ZnInGaO4 in R3m, Se on O's site, ordered model, (1 Ga + 3 Zn)-coordinated O site, neutral, 1e20 defects/cm³ / PBEsol (partly with r²SCAN force constants) + T-matrix and Boltzmann transport (remark: the same calculation in r2SCAN missed its lab check; the real, disordered material conducts heat much less well) / average inverse relaxation time for phonon-defect scattering at 0.5 THz: 0.016 ns⁻¹ / average inverse relaxation time for phonon-defect scattering at 1 THz: 0.41 ns⁻¹ / average inverse relaxation time for phonon-defect scattering at 1.5 THz: 5.1 ns⁻¹ / average inverse relaxation time for phonon-defect scattering at 2 THz: 120 ns⁻¹ / average inverse relaxation time for phonon-defect scattering at 3 THz: 65 ns⁻¹ / average inverse relaxation time for phonon-defect scattering at 4 THz: 64 ns⁻¹